Simulation summary

Crystal & Space group & Theory & Formation enthalpy [eV per atom] \\
\hline
Pr2RhPt3 & P63/mmc & r²SCAN & -0.97 \\
Ru$_{7}$Ti$_{5}$Sb$_{3}$ & R3m & r²SCAN & -0.58 \\
ZrCr$_{2}$NiO$_{6}$ & P-3m1 & r2SCAN+U & -2.25 \\
AuPtAgO$_{2}$ & P2/m & r²SCAN & -0.36 \\
Al$_{4}$Co$_{5}$Si & P4/mmm & r²SCAN & -0.52 \\
Zn4HfN4 & P2/c & r²SCAN & -0.40 \\
WVCrO$_{6}$ & P-42$_{1}$m & r2SCAN+U & -2.37 \\
NbY$_{2}$S$_{5}$ & P-1 & r2SCAN+rVV10 & -1.90 \\